Simulation summary

We ran LAK on r²SCAN geometries on an In atom (bonded to 6 O; 3.92 Å from the defect) (the higher in coupling of 2 such) at an O vacancy holding one H (charge +1; as H on metal; the missing O was bonded to 2 In and 1 Ga; nearest metals Ga at 1.8 Å, In at 2.0 Å, In at 2.4 Å, Zn at 3.2 Å and Zn at 3.3 Å) in InGaZnO4 (amorphous, quench rate = 3 K/ps) (remark: such values missed their lab check, which had only other elements; a learned potential made the glass) and found that its quadrupole coupling C_Q of ¹¹⁵In is 229 MHz.